Calculated properties

Q: What does r2SCAN meta-GGA give for AgAl3 (#129)?
A: The mean density of states in a window of roughly ±0.2 eV centred on E_F is 0.333 states/eV per atom.

Q: What does PET-OMat-S (machine-learned potential) give for a neutral vacancy on the indium sublattice (V_In) (next to 12 Cu, 1 In and 3 Sn) in Cu8In3Sn (#156) (pure-element reservoirs, 36-atom supercell)?
A: The E_f is 0.24 eV.

Task: estimate the MACE-MPA-0 (machine-learned potential) result for Co3Hg2ZnZr3 (#38).
Answer: isotropic shear modulus μ (Hill approximation) 43.21 GPa, Hill-averaged Young's modulus 116.5 GPa, max. Γ phonon freq. (computed cell) 227.5 cm-1, ΔH_mix relative to ZrCoZn (P-62m) and ZrCoHg (P-62m) -16.54 meV atom⁻¹, Poisson's ratio (Voigt–Reuss–Hill average) 0.348 and longitudinal acoustic velocity (polycrystalline average) 4.318 km s⁻¹

Q: What does rev-vdW-DF2 give for the (101) TlSe-type thallium indium telluride surface (10.8 Å thick layer) (remark: doubtful: it includes the strain energy of another functional's geometry)?
A: The surface energy per unit area is 0.49 J m-2.

Task: estimate the DFT (PBEsol) result for La6ZnBi2 (P-62m).
Answer: cell volume per atom 31.4 Å^3/atom

Q: What does HSE06 hybrid DFT give for the (110) surface of BaZrF6 (Cmme) (6.3 Å film)?
A: The mean NN distance is 2.114 angstrom, the slab thickness between the outermost nuclei is 5.442 angstrom and the min. internuclear distance is 2.009 angstrom.

Q: What does HSE06 hybrid DFT give for the (001) surface of manganese fluorotitanate (MnTiF6) (#225) (15.8 Å thick layer)?
A: The surface energy per unit area is 0.25 J m-2.

Q: What does rVV10 give for a 2D sheet of BrCoSe (#59) (1L nanosheet) (remark: doubtful)?
A: The spin polarization near the Fermi level is 2.23 %.

Task: estimate the HSEsol result for the (110) CuGeHf2 surface (#11) (9.0 Å thick layer).
Answer: WF 4.90 eV

Q: What does HISS give for Bi substituting for Sb in Al2AsSb (R-3m) (1 in 13)?
A: The mean density of states in a window of roughly ±0.4 eV centred on E_F is 0.257 states/eV per atom.

Task: estimate the HLE17 result for a (101)-oriented film of cadmium monoxide (CdO) (~10 Å thick).
Answer: electron affinity (EA) 5.26 eV

Q: What does HISS give for the (11-20) surface of InB2P2As (P3m1) (3.5 Å film)?
A: The computed band gap E_g is 2.17 eV.

Q: What does MS1 give for the (010) Al2Ga3P4Sb surface (#8) (7.9 Å thick layer)?
A: The electron affinity (EA) is 4.04 eV.

Q: What does r2SCAN+rVV10 give for N3ZnZr4 (#194)?
A: The mean density of states in a window of roughly ±0.4 eV centred on E_F is 0.378 states/eV per atom.

Q: What does DFT (PBEsol) give for Sb substituting for Sn in YRh2Sn (P63/mmc) (1 in 8)?
A: The substitution energy is -0.22 eV.

Q: What does r2SCAN meta-GGA give for a barium atom occupying a strontium lattice site (Ba_Sr) in Ge3Mg4SnSr2 (#21) (1/6 substitution)?
A: The lattice parameter a is 6.532 angstrom, the unit cell dimension b is 6.558 angstrom, the lattice constant c is 11.50 angstrom, the average nearest-neighbor distance at the 16-coordinate dopant site is 3.620 angstrom and the change in average atomic volume is 0.899 %.

Q: What does HSE06 hybrid DFT give for Mg2CdZn5O8 (R3m)?
A: The computed max. energy gap near E_F is 1.774 eV and the computed gap between the highest occupied and lowest unoccupied levels is 1.774 eV.

Task: estimate the vdW-DF2 result for AlSi2Y (#164).
Answer: mean density of states in a window of roughly ±0.2 eV centred on E_F 0.285 states/eV per atom

Task: estimate the HSE12s result for the (001) N3Sc2Zr surface (#71) (4.8 Å thick layer).
Answer: computed band gap E_g 0.00 eV

Task: estimate the r2SCAN meta-GGA result for the (101) Fe3TaV2 surface (#123) (10.7 Å thick layer).
Answer: mean NN distance 2.367 angstrom, slab thickness between the outermost nuclei 9.781 angstrom and min. internuclear distance 2.224 angstrom

Q: What does r2SCAN meta-GGA give for the (10-10) surface of Sc2ZrO (P63/mmc) (13.6 Å film)?
A: The mean density of states in a window of roughly ±0.2 eV centred on E_F is 0.927 states/eV per atom.

Q: What does DFT (PBEsol) give for a neutral vacancy on the nickel sublattice (V_Ni) (site 1 of 5) in FeNi8Pt3 (#10) (supercell size: 24 atoms)?
A: The mean density of states in a window of roughly ±0.4 eV centred on E_F is 1.367 states/eV per atom, the spin polarization near the Fermi level is -44.00 %, the total spin magnetic moment of the cell is 17.45 Bohr magnetons and the maximum spin magnetic moment on a single atom is 2.965 Bohr magnetons.

Task: estimate the r2SCAN meta-GGA result for the (001) GeHfTi surface (#139) (22.1 Å thick layer).
Answer: mean density of states in a window of roughly ±0.2 eV centred on E_F 0.874 states/eV per atom

Task: estimate the SOGGA result for the (010) surface of PtNiCu6 (C2/m) (9.1 Å film) (remark: doubtful: it includes the strain energy of another functional's geometry).
Answer: surface energy per unit area 2.09 J m-2

Q: What does SCAN0 give for AsIn4PSb2 (#38)?
A: The computed band gap E_g is 0.93 eV.

Task: estimate the r2SCAN+rVV10 result for a cobalt atom occupying a rhodium lattice site (Co_Rh) (site 2 of 2) in RhRu3 (#187) (with 11.1% cobalt) (remark: doubtful).
Answer: total spin magnetic moment of the cell 1.428 Bohr magnetons

Task: estimate the DFT (PBEsol) result for InNi5Te (#123).
Answer: mean density of states in a window of roughly ±0.4 eV centred on E_F 0.614 states/eV per atom

Task: estimate the MS0 result for a tungsten atom occupying a copper lattice site (W_Cu) in stannite copper zinc tin sulphide (1/8 substitution).
Answer: computed gap between the highest occupied and lowest unoccupied levels 0.000 eV

Task: estimate the r2SCAN meta-GGA result for AsSe3Tl (#4).
Answer: effective mass of electrons 0.26 m₀

Q: What does r2SCAN meta-GGA give for Cl5Cs2Tl3 (#12)?
A: The cell volume per atom is 37.2 Å^3/atom.

Q: What does rVV10 give for a sheet of AsP (P21/m) (3 layers)?
A: The cleavage energy is 0.40 J m-2.

Q: What does DFT (PBEsol) give for Ba2CaO4Sr (#123)?
A: The ε_∞ (isotropic average) is 4.123 and the isotropically averaged refractive index n(λ → ∞) is 2.031.